| Formula | Space group | Method | Remark | Result |
|---|---|---|---|---|
| Ca2Rh5B2Sb | P4/mbm | DFT (r2SCAN) | - | electron occupation of the 5p subshell per antimony atom 3.4; occupied Sb 5p band center relative to the Fermi level -4.47 eV |
| PbTcO3 | Fd-3m | DFT (r2SCAN) | - | dip position in the reflection spectrum 580 nm; dip reflectance 17 % |
| ScPdGa2 | Pnma | DFT (r2SCAN) | - | absorptive part of the interband relative permittivity at 0.5 eV 39; absorptive part of the interband relative permittivity at 0.75 eV 33; absorptive part of the interband relative permittivity at 1 eV 30; absorptive part of the interband relative permittivity at 1.25 eV 24; absorptive part of the interband relative permittivity at 1.5 eV 22; absorptive part of the interband relative permittivity at 2 eV 26 |
| C18H16Cl2N2O10 | P-1 | r2SCAN+rVV10 | - | electron occupation of the 2p subshell per carbon atom 2.6; barycentre of the filled part of the C 2p band referenced to the valence band edge E_v -5.46 eV; electron occupation of the 1s subshell per hydrogen atom 0.7; barycentre of the filled part of the H 1s band referenced to the valence band edge E_v -5.84 eV; electron occupation of the 2p subshell per oxygen atom 4.5; barycentre of the filled part of the O 2p band referenced to the valence band edge E_v -4.28 eV |
| Rb2GaSb2 | Pnma | hybrid DFT (HSE06) | - | calculated smallest direct band-gap energy E_g,dir 1.47 eV; calculated band gap with SOC 1.45 eV; calculated direct band gap with SOC 1.47 eV |
| Ca2Pd2Pt2As3 | I-4m2 | DFT (r2SCAN) | - | second-order elastic constant C11 151 GPa; second-order elastic constant C12 74.7 GPa; second-order elastic constant C13 90.5 GPa; second-order elastic constant C33 178 GPa; second-order elastic constant C44 28.2 GPa; second-order elastic constant C66 24.9 GPa |
| MgCo3Ga2 | P4/mmm | DFT (r2SCAN) | - | ρλ figure of merit along the worst transport axis 21.3 ×10⁻¹⁶ Ω m² |
| Rb2PdI2Br2 | Pmm2 | r2SCAN+rVV10 | - | conduction-band density-of-states effective mass 1.1 m_0; effective conduction band density of states (300 K) 3e+19 cm^-3; energy separation to the next conduction band 3.99 eV; hole effective mass m_p* 2.2 m_0; density of states effective mass of holes 4.9 m_0; valence band effective density of states N_v at 300 K 2.7e+20 cm^-3 |
| Ca3EuPt2Si6 | P6/mmm | DFT (r2SCAN) | - | formation energy per atom -0.88 eV atom⁻¹ |
| SrYSb | I4/mmm | r2SCAN+rVV10 | - | Sr 4d contribution to N(E_F) in states per eV per Sr atom 0.52; Y 4d contribution to N(E_F) in states per eV per Y atom 0.96; Sb 5s contribution to N(E_F) in states per eV per Sb atom 0.010; Sb 5p contribution to N(E_F) in states per eV per Sb atom 0.074 |
| CoNi | Pmmn | DFT (r2SCAN) | - | average Bader volume of Co 10.5 Å³; average Bader volume of Ni 10.7 Å³ |
| Cs3Sm2DySe6 | C2/m | r2SCAN+rVV10 shifted to the HSE06 gap | 4f levels left out | direct absorption onset at α = 1 μm⁻¹ 3.21 eV; calculated absorption onset relative to the band gap 0.66 eV; direct absorption onset at α = 10 μm⁻¹ 3.31 eV; α_dir(589 nm) 0.00 per μm; photovoltaic efficiency limit of a 0.5 μm film from direct optical transitions 2.2 % |
| pyrochlore Hg2Os2O7 | - | DFT (r2SCAN) | - | volume per atom 12.4 A^3/atom |
| Sc2Ni3Sn2 | R3m | DFT (r2SCAN) | - | formation energy per atom -0.61 eV atom⁻¹ |
| SrLa4Y3Se8 | R-3m | r2SCAN+rVV10 | - | Sr 4d contribution to N(E_F) in states per eV per Sr atom 0.33; La 5d contribution to N(E_F) in states per eV per La atom 1.04; La 4f contribution to N(E_F) in states per eV per La atom 0.23; Y 4d contribution to N(E_F) in states per eV per Y atom 0.77; Se 4p contribution to N(E_F) in states per eV per Se atom 0.073 |
| Pb2CeCrO6 | P2_1/c | r2SCAN+U | - | abs(m_spin) on Cr (SOC) 1.72 μ_B; total spin moment (SOC included) 2.00 μB per formula unit |
| Heusler ScPd2Sn | - | DFT (r2SCAN) | - | bulk modulus B_0 137 GPa |
| BiCuPdS3 | P2_12_12_1 | DFT (r2SCAN) | - | volume per atom 20.4 A^3/atom |
| Cm6HfO12 | R-3 | hybrid DFT (HSE06) | - | calculated energy gap for one spin direction 5.61 eV |
| Rb2(H6TeO6)(SO4) | P2_1/c | hybrid DFT (HSE06) | - | calculated smallest direct band-gap energy E_g,dir 5.50 eV; calculated band gap with SOC 5.49 eV; calculated direct band gap with SOC 5.51 eV |
| RaLa2Br8 | C2/m | r2SCAN+rVV10 | - | mean net atomic charge of Ra from Bader analysis 1.65 e; mean net atomic charge of La from Bader analysis 2.03 e; mean net atomic charge of Br from Bader analysis -0.71 e |
| LaSiP | Cmcm | DFT (r2SCAN) | - | second-order elastic constant C44 43.5 GPa; second-order elastic constant C55 55.3 GPa; second-order elastic constant C66 32.3 GPa |
| Rh6IrPd | P4/mmm | DFT (r2SCAN) | - | Rh 4d contribution to N(E_F) in states per eV per Rh atom 1.14; Ir 5d contribution to N(E_F) in states per eV per Ir atom 0.90; Pd 4d contribution to N(E_F) in states per eV per Pd atom 0.77 |
| WCo7 | P-6m2 | DFT (r2SCAN) | - | absorptive part of the interband relative permittivity at 0.5 eV 68; absorptive part of the interband relative permittivity at 0.75 eV 58; absorptive part of the interband relative permittivity at 1 eV 41; absorptive part of the interband relative permittivity at 1.25 eV 45; absorptive part of the interband relative permittivity at 1.5 eV 47; absorptive part of the interband relative permittivity at 2 eV 45 |